Calculations on Cd2Hg2ZnS5 in Cm, no. 8 with PET-OMAD-S (machine-learned potential) yield a shear modulus (Hill average) of 18.69 GPa, a Young's modulus (Hill average) of 50.95 GPa, a Poisson's ratio (Hill average) of 0.363, a longitudinal speed of sound in a polycrystal of 3.817 km/s, a transverse speed of sound in a polycrystal of 1.770 km/s and an elastic Debye temperature of 206.6 K.